First-principles data

When GaAlN2 (P3m1, #156) (-2% isotropic strain within the (0001) plane) is calculated with PBE+D3, the volume per atom is 10.7 Å3/atom.
We ran r²SCAN on Li2GeMoO6 (R-3, #148) (at a pressure of 6 GPa) and found that its relative volume variation is -3.228 %.
When Pd2Ag3Cu2Ga (Pmmm, #47) is calculated with GGA-PBEsol, the density of states at the Fermi level is 0.224 states/eV per atom.
We ran SevenNet-l3i5 (machine-learned potential) on tetrataenite (NiFe) (+1% isotropic strain within the (001) plane) (remark: without LO-TO splitting) and found that its ω_max(Γ) is 240 cm-1.
We ran GGA-PBE on IrCo2 (I4/mcm) and found that its DOS within ~0.2 eV of EF is 1.390 states/eV per atom, its spin polarization around the Fermi energy is -35.97 % and its largest single-site spin moment (m_max) is 1.619 μ_B.
When ZrTiTe4 (P-3m1) is calculated with r²SCAN, the calculated E_gap is 0.00 eV.
We ran GGA-PBE on PbCaFeTaO6 (F-43m, #216) (remark: doubtful) and found that its length of lattice vector a is 7.820 Å, its mean NN distance is 2.096 Å, its minimum first-shell distance around O is 1.920 Å and its longest O–neighbour distance in the first coordination sphere is 1.990 Å.
We ran AM05 on 2H-SiC (B4-type starting model) and found that its calculated E_gap is 2.13 eV. Experimentally, it has a band gap of 3.2 eV (2H).
We ran PET-OMat-S (machine-learned potential) on MoFeSn (P6_3/mmc, #194) (-1% isotropic strain within the (0001) plane) and found that its strain energy is 3.117 meV/atom and its direction-averaged in-plane stress σip (positive for tension) is -3.211 GPa.
When MgCdZnTe3 (P3m1) is calculated with GGA-PBE, the electron effective mass m* is 0.10 m_e.
When AgHP2O6 (R32) is calculated with MACE-MPA-0 (machine-learned potential), the lowest zone-center optical phonon frequency (negative if imaginary) is -1158 cm-1.
We ran GGA-PBEsol on LaPbAlTiO6 (P42/mmc) and found that its hole effective mass (harmonic mean over directions) is 0.862 m_e and its relative energy vs. F-43m ordering is 11.41 meV/atom.
When Sc2TiBiO6 (R3, #146) is calculated with GGA-PBEsol, the magnetization M is 0.09 μ_B/atom.
When W4S5Se3 (P3m1, #156) is calculated with LDA, the calculated E_gap is 0.71 eV.
We ran GGA-PBEsol on In4Ga3Sb7 (R3m, #160) (R3m ordering, 14% unlike pairs) and found that its volume per atom is 32.0 Å3/atom.
We ran GGA-PBEsol on Hg4SeTe3 (R-3m, #166) (cell parameters taken from Pb4SeTe3) (remark: doubtful) and found that its DOS within ~0.2 eV of EF is 0.619 states/eV per atom.
When K2ClBr (R-3m, #166) (+2.25% isotropic strain within the (0001) plane) is calculated with HSE06@PBE, the calculated direct band gap is 5.815 eV.
When YScAlN3 (P3m1, #156) is calculated with PET-MAD-S 1.6 (machine-learned potential), the volume per atom is 11.4 Å3/atom.
When K3Re2OBr10 (I4/mmm, #139) is calculated with GGA-PBE, the largest single-site spin moment (m_max) is 0.961 μ_B.
When KCu2NiF7 (C2/c, #15) is calculated with PBE+U, the formation energy is -2.14 eV per atom.
We ran SCAN on GaAs (P6_3mc, #186) (cell parameters taken from GaP) and found that its calculated E_gap is 1.21 eV. Experiment gives unstrained GaAs (F-43m) a band gap of 1.4 eV (300 K).
When Mg2PdZn (P4/mmm, #123) ([001] axis strained uniaxially by +1%) is calculated with PET-OMat-S (machine-learned potential) (remark: without LO-TO splitting), the ω_max(Γ) is 271 cm-1.
When Ta6BSi2 (P-62m) is calculated with PET-OMat-S (machine-learned potential), the GH is 119.5 GPa, the isotropic Young's modulus in the Voigt–Reuss–Hill (VRH) scheme is 301.4 GPa, the second-order elastic constant C11 is 375.9 GPa, the second-order elastic constant C12 is 147.6 GPa, the second-order elastic constant C13 is 135.3 GPa and the second-order elastic constant C33 is 312.6 GPa.
When BiFeO3 (R3c, #161) is calculated with WC (remark: not the ground state), the magnetization M is 0.66 μ_B/atom. Experiment gives BiFeO3 (perovskite) a saturation moment per atom of 0.01 μB (in a saturating field, 5 K, weak ferromagnetism of canted antiferromagnet, epitaxial film, SQUID magnetometry).